DFT results

| compound | space group | method | result |
|---|---|---|---|
| In2 Pd1 Pt2 Zn1 Zr3 | No. 38 | DFT (r2SCAN) | unscreened plasma energy of free electrons 3.03 eV; least unscreened plasma energy over polarisations 0.96 eV; lowest plasmon 13.10 eV; sunlight absorbed by an opaque piece 45 %; daylight through a 10 nm film 18 %; width of hyperbolic range 0.39 eV |
| Y6CN2S3 | C2/m | DFT (r2SCAN) | unscreened plasma energy of free electrons 4.26 eV; least unscreened plasma energy over polarisations 3.86 eV; lowest plasmon 1.68 eV; width of clear window above plasmon 0.00 eV; sunlight absorbed by an opaque piece 60 %; daylight through a 10 nm film 72 % |
| Sc₂Cu₆Zn intermetallic | No. 164 | DFT (r2SCAN) | unscreened plasma energy of free electrons 4.76 eV; lowest plasmon 12.46 eV; plasmonic quality −ε1/ε2 at 633 nm 0.89; sunlight absorbed by an opaque piece 32 %; daylight through a 10 nm film 36 %; width of hyperbolic range 0.00 eV |
| yttrium scandium phosphide YScP₂ | No. 166 | DFT (r2SCAN) | unscreened plasma energy of free electrons 2.26 eV; lowest plasmon 0.57 eV; width of clear window above plasmon 0.27 eV; sunlight absorbed by an opaque piece 61 %; daylight through a 10 nm film 36 %; width of hyperbolic range 0.00 eV |
| Cu₂HfAl intermetallic | No. 194 | DFT (r2SCAN) | unscreened plasma energy of free electrons 3.90 eV; least unscreened plasma energy over polarisations 3.77 eV; lowest plasmon 14.98 eV; sunlight absorbed by an opaque piece 49 %; daylight through a 10 nm film 22 %; width of hyperbolic range 0.00 eV |
| CaAgZnSn₂ intermetallic | No. 119 | DFT (r2SCAN) | unscreened plasma energy of free electrons 4.56 eV; least unscreened plasma energy over polarisations 3.85 eV; lowest plasmon 12.29 eV; sunlight absorbed by an opaque piece 46 %; daylight through a 10 nm film 25 %; width of hyperbolic range 0.28 eV |
| nickel ruthenium indium carbide Ni₂RuInC | No. 123 | DFT (r2SCAN) | unscreened plasma energy of free electrons 3.50 eV; least unscreened plasma energy over polarisations 3.13 eV; lowest plasmon 15.30 eV; sunlight absorbed by an opaque piece 50 %; daylight through a 10 nm film 31 %; width of hyperbolic range 0.00 eV |
| CuGeSe3 | C2/m | r2SCAN+rVV10 | unscreened plasma energy of free electrons 2.29 eV; least unscreened plasma energy over polarisations 0.97 eV; lowest plasmon 18.40 eV; sunlight absorbed by an opaque piece 66 %; daylight through a 10 nm film 49 %; width of hyperbolic range 0.15 eV |
| lanthanum rhodium carbide LaRh₃C | No. 221 | DFT (r2SCAN) | unscreened plasma energy of free electrons 3.00 eV; lowest plasmon 7.50 eV; sunlight absorbed by an opaque piece 50 %; daylight through a 10 nm film 19 %; mean interband ε2 from 800 to 2500 nm 21 |
| plutonium telluride PuTe | No. 221 | r2SCAN+rVV10 | unscreened plasma energy of free electrons 2.03 eV; lowest plasmon 14.98 eV; sunlight absorbed by an opaque piece 65 %; daylight through a 10 nm film 49 %; mean interband ε2 from 800 to 2500 nm 13 |
| Mn₆NiRh intermetallic | No. 123 | DFT (r2SCAN) | unscreened plasma energy of free electrons 3.44 eV; least unscreened plasma energy over polarisations 3.18 eV; lowest plasmon 12.04 eV; sunlight absorbed by an opaque piece 42 %; daylight through a 10 nm film 14 %; width of hyperbolic range 0.00 eV |
| SrCa₃Ni intermetallic | No. 221 | DFT (r2SCAN) | unscreened plasma energy of free electrons 3.18 eV; lowest plasmon 4.93 eV; width of clear window above plasmon 0.00 eV; plasmonic quality −ε1/ε2 at 633 nm 0.75; sunlight absorbed by an opaque piece 39 %; daylight through a 10 nm film 44 % |